## Sb2SeS2, sheet, -1.5% biaxial strain in its plane
DFT (PBEsol) results
m$_{h}$* (harmonic average over directions): 0.575 mₑ
energy relative to the unstrained structure: 1.892 meV atom⁻¹
average in-plane stress (tensile positive): -0.485 N/m

## RbCsF$_{4}$ (I4$_{1}$/amd, #141)
PET-MAD-S 1.6 (machine-learned potential) results
compression modulus: 17 GPa

## Ga$_{5}$Ni$_{2}$Ba (Immm, #71)
DFT (PBEsol) results
DOS within ~0.2 eV of E$_{F}$: 0.324 states/eV per atom
G$_{VRH}$: 48.57 GPa
polycrystalline Young's modulus (Hill): 119.6 GPa
Hill-averaged Poisson ratio: 0.232
longitudinal sound speed in the polycrystalline material: 4.428 km/s
v$_{t}$ (polycrystal): 2.617 km/s

## C8H32B6CrO2 (P21/c), at 4.5 GPa
rVV10 results
remark: not the ground state; doubtful: a reported test of magnetic order or of stability may not show what is said of it
maximum local spin moment: 1.520 μ_B